Simulation summary

[DFT-PBEsol] monoclinic CsRbBi2F8 (P2/m), (010)-plane biaxial strain: +1%: energy relative to the unstrained cell = 0.842 meV/atom, mean in-plane stress, positive in tension = 0.700 GPa
[DFT (LDA)] alpha-GeTe (R3m), (0001)-plane biaxial strain: +1.5%: energy relative to the unstrained cell = 3.561 meV/atom, mean in-plane stress, positive in tension = 1.569 GPa
[DFT-PBEsol] rock-salt NaI, (110) in-plane biaxial strain of +2.4%, no out-of-plane cell relaxation: energy relative to the unstrained cell = 3.179 meV/atom, mean in-plane stress, positive in tension = 0.853 GPa
[PBE+D3(BJ)] orthorhombic ordered SnS1.5Se0.5 (Imm2), (001)-plane biaxial strain: +1.5%: energy relative to the unstrained cell = 2.222 meV/atom, mean in-plane stress, positive in tension = 0.948 GPa
[PET-OMat-S (machine-learned potential)] Co4NiSi10 (I4/m), -2.25% biaxial strain in the (001) plane: energy relative to the unstrained cell = 8.517 meV/atom, mean in-plane stress, positive in tension = -4.523 GPa
[SevenNet-l3i5 (machine-learned potential)] orthorhombic ordered Hf1.5Zr0.5N (Amm2), (100)-plane biaxial strain: +1.5%: energy relative to the unstrained cell = 5.958 meV/atom, mean in-plane stress, positive in tension = 3.973 GPa
[DFT (LDA)] monoclinic WGeSi (Cm), +2% axial strain in the [010] direction: energy relative to the unstrained cell = 7.038 meV/atom, uniaxial stress, positive in tension = 8.222 GPa
[DFT (r2SCAN)] monoclinic Au9InSn2 (P2), (001) in-plane biaxial strain of +3.6%, no out-of-plane cell relaxation (remark: doubtful): energy relative to the unstrained cell = 32.22 meV/atom